Task: estimate the DFT-PBEsol result for random substitution of scandium by niobium in scandium trialuminide (Pm-3m) (12.0 per 100 lattice sites, or 48% of the Sc sites).
Answer: minimum interatomic distance r_min for Nb-Nb pairs 3.96 angstrom, smallest separation between any niobium atom and its nearest scandium neighbour 3.97 angstrom, smallest separation between any niobium atom and its nearest aluminum neighbour 2.78 angstrom, minimum interatomic distance r_min for Sc-Sc pairs 3.99 angstrom, smallest separation between any scandium atom and its nearest aluminum neighbour 2.82 angstrom and minimum interatomic distance r_min for Al-Al pairs 2.78 angstrom